First-principles data

LiAlSi (space group F$\bar{4}$3m) was studied in r2SCAN shifted to the HSE06 gap, where its direct absorption at 589 nm equals 0.00 per μm and its efficiency of an ideal solar cell 0.5 μm thick by direct absorption equals 1.5 %.
Within r2SCAN shifted to the HSE06 gap, RhSBr (space group F$\bar{4}$3m) is found to have a direct absorption at 589 nm of 0.12 per μm and an efficiency of an ideal solar cell 0.5 μm thick by direct absorption of 16.3 %.
Within r2SCAN+rVV10 shifted to the HSE06 gap, cubic potassium bismuthide is found to have a direct absorption at 589 nm of 17 per μm and an efficiency of an ideal solar cell 0.5 μm thick by direct absorption of 24.3 %.
TiMnIrGe (space group F$\bar{4}$3m) was studied in r2SCAN shifted to the HSE06 gap, where its direct absorption at 589 nm equals 4.1 per μm and its efficiency of an ideal solar cell 0.5 μm thick by direct absorption equals 12.0 %.
Within r2SCAN+rVV10 shifted to the HSE06 gap, cesium hexachloroosmate (Cs$_{2}$OsCl$_{6}$) (space group Fm$\bar{3}$m) is found to have a direct absorption at 589 nm of 0.00 per μm and an efficiency of an ideal solar cell 0.5 μm thick by direct absorption of 10.1 %.
Within r2SCAN+rVV10 shifted to the HSE06 gap, Cs$_{2}$LiAmBr$_{6}$ (space group Fm$\bar{3}$m) is found to have a direct absorption at 589 nm of 0.00 per μm and an efficiency of an ideal solar cell 0.5 μm thick by direct absorption of 7.9 %.
Y2MnS4 (space group Fd-3m) was studied in r2SCAN shifted to the HSE06 gap, where its direct absorption at 589 nm equals 0.00 per μm and its efficiency of an ideal solar cell 0.5 μm thick by direct absorption equals 6.2 %.
HoN (space group Fm-3m) was studied in r2SCAN shifted to the HSE06 gap, where its direct absorption at 589 nm equals 20 per μm and its efficiency of an ideal solar cell 0.5 μm thick by direct absorption equals 18.9 %.
half-Heusler GdPdBi was studied in r2SCAN+rVV10 shifted to the HSE06 gap, where its direct absorption at 589 nm equals 48 per μm and its efficiency of an ideal solar cell 0.5 μm thick by direct absorption equals 6.6 %.
Within r2SCAN shifted to the HSE06 gap, ordered ZnSe$_{0.75}$S$_{0.25}$ (space group P$\bar{4}$3m) is found to have a direct absorption at 589 nm of 0.00 per μm and an efficiency of an ideal solar cell 0.5 μm thick by direct absorption of 10.1 %.
Within r2SCAN+rVV10 shifted to the HSE06 gap, full-Heusler Ba$_{2}$AuSb is found to have a direct absorption at 589 nm of 34 per μm and an efficiency of an ideal solar cell 0.5 μm thick by direct absorption of 21.3 %.
Within r2SCAN+U shifted to the HSE06 gap, Ra2CrPuO6 (space group Fm-3m) is found to have a direct absorption at 589 nm of 0.00 per μm and an efficiency of an ideal solar cell 0.5 μm thick by direct absorption of 2.6 %.
Pb2Ir2O7 (space group Fd-3m) was studied in r2SCAN shifted to the HSE06 gap with spin–orbit coupling, where its direct absorption at 589 nm equals 70 per μm and its efficiency of an ideal solar cell 0.5 μm thick by direct absorption equals 15.6 %.
Ba$_{2}$CePaO$_{6}$ (space group Fm$\bar{3}$m) was studied in r2SCAN shifted to the HSE06 gap, where its direct absorption at 589 nm equals 0.00 per μm.
Within r2SCAN shifted to the HSE06 gap with spin–orbit coupling, RaPo (space group Fm$\bar{3}$m) is found to have a direct absorption at 589 nm of 9.9 per μm and an efficiency of an ideal solar cell 0.5 μm thick by direct absorption of 29.8 %.
MgNbRuAl (space group F-43m) was studied in r2SCAN shifted to the HSE06 gap, where its direct absorption at 589 nm equals 81 per μm and its efficiency of an ideal solar cell 0.5 μm thick by direct absorption equals 11.4 %.
cubic potassium hexabromostannate was studied in r2SCAN+rVV10 shifted to the HSE06 gap, where its direct absorption at 589 nm equals 0.00 per μm and its efficiency of an ideal solar cell 0.5 μm thick by direct absorption equals 6.0 %.
Within r2SCAN shifted to the HSE06 gap, Rb2LiRuF6 (space group Fm-3m) is found to have a direct absorption at 589 nm of 0.00 per μm and an efficiency of an ideal solar cell 0.5 μm thick by direct absorption of 0.3 %.
Within r2SCAN+rVV10 shifted to the HSE06 gap, La$_{3}$Ag$_{3}$Bi$_{4}$ (space group I$\bar{4}$3d) is found to have a direct absorption at 589 nm of 56 per μm and an efficiency of an ideal solar cell 0.5 μm thick by direct absorption of 21.1 %.
In$_{7}$IrVO$_{8}$ (space group F$\bar{4}$3m) was studied in r2SCAN shifted to the HSE06 gap, where its direct absorption at 589 nm equals 0.019 per μm and its efficiency of an ideal solar cell 0.5 μm thick by direct absorption equals 7.2 %.
Within r2SCAN shifted to the HSE06 gap, Li3UN3 (space group Pm-3m) is found to have a direct absorption at 589 nm of 0.021 per μm and an efficiency of an ideal solar cell 0.5 μm thick by direct absorption of 5.4 %.
PuNH (space group F-43m) was studied in r2SCAN shifted to the HSE06 gap, where its direct absorption at 589 nm equals 30 per μm and its efficiency of an ideal solar cell 0.5 μm thick by direct absorption equals 14.6 %.
LiZrRuSb (space group F-43m) was studied in r2SCAN shifted to the HSE06 gap, where its direct absorption at 589 nm equals 0.00 per μm and its efficiency of an ideal solar cell 0.5 μm thick by direct absorption equals 9.8 %.
FeSeS (space group P2$_{1}$3) was studied in r2SCAN shifted to the HSE06 gap, where its direct absorption at 589 nm equals 0.77 per μm and its efficiency of an ideal solar cell 0.5 μm thick by direct absorption equals 17.8 %.